DFT results

Compound	Case	Method	Remark	Result
binding of Cl⁻ to [VCl(H<sub>2</sub>O)<sub>5</sub>]²⁺ in aqueous solution to form [VCl<sub>2</sub>(H<sub>2</sub>O)<sub>4</sub>]⁺ and H<sub>2</sub>O	-	LC-ωPBE-D3(BJ)/SMD//B3LYP-D4 with no outer waters	the same calculation in ωB97M-V/SMD missed its lab check; the method's mean absolute error on like measurements is 8.8 log units	log10 of the binding constant at 25 °C 8.4
O-vacancy defect with H and F added, near the a-Al<sub>2</sub>O<sub>3</sub>/a-InGaZnO<sub>4</sub> heterointerface	2.4 Å deep in a-InGaZnO<sub>4</sub>, measured from interface 1	HISS	one site in one model; one charge is only metastable; the glass itself may hold the carrier; the same calculation in HSE06 missed its lab check	transition level above valence band of amorphous InGaZnO4 (+2/0) 3.82 eV
oxygen vacancy (V_O) in low-density amorphous InGaZnO<sub>4</sub> (ρ = 4.75 g/cm³)	-	HISS	a learned potential made the glass; not checked against measurements; in r2SCAN it would probably ionise first at most sites; a larger cell would probably lower r2SCAN's barrier at most sites	standard deviation over sites of the lowest single-hop barrier (charge 0, the vacancy moves) 0.65 eV
bare Cu(111)	reaction Ru(chd)(CO)3 → Ru(CO)3* + chd* (Ru(chd)(CO)3 = tricarbonyl(1,3-cyclohexadiene)ruthenium), 0.88 nm² cell, gas at 10 Pa	transition-state theory on r2SCAN+rVV10	this method missed its lab check on sticking probabilities; a lower path may exist; a lower, reacted state exists; crowded by its periodic images; the product can fall back, so it assumes a further step that takes 1 s	log10 of the net rate per site in s⁻¹, ignoring competing reactions (150 °C) 4.2; log10 of the net rate per site in s⁻¹, ignoring competing reactions (250 °C) 3.9; log10 of the net rate per site in s⁻¹, ignoring competing reactions (350 °C) 1.6; log10 of the net rate per site in s⁻¹, ignoring competing reactions (450 °C) -0.3